Formula; Symmetry; Case; Functional; Remark; Result
BaSrSi; F-43m; -; hybrid DFT (HSE06); -; "calculated largest eigenvalue gap in the neighborhood of the Fermi level 0.536 eV; calculated HOMO-LUMO gap 0.536 eV"
Zr3Cr8Al; P3m1; -; hybrid DFT (HSE06); -; density of electronic states g(E) within roughly 0.4 eV on either side of the Fermi level 0.691 states/eV per atom
tetragonal Ta4AlSi; P4/mcc, #124; -; hybrid DFT (HSE06); -; density of electronic states g(E) within roughly 0.4 eV on either side of the Fermi level 0.444 states/eV per atom
tetragonal Ni2AuSn; I4/mmm, #139; In_Sn defect, sublattice concentration 1/8; hybrid DFT (HSE06); doubtful; ΔE_sub -0.1 eV